First-principles data

compound & space group & theory & plasma frequency [eV] & rms Fermi velocity [×10⁵ m/s] & resistivity times mean free path [×10⁻¹⁶ Ω m²] & lowest plasma frequency [eV] & highest plasma frequency [eV] & resistivity times mean free path along best axis [×10⁻¹⁶ Ω m²] \\
\hline
GaZn$_{8}$Ag$_{2}$ & C2/m, #12 & r2SCAN & 8.47 & 12.4 & 8.98 & 7.15 & 9.21 & 7.58 \\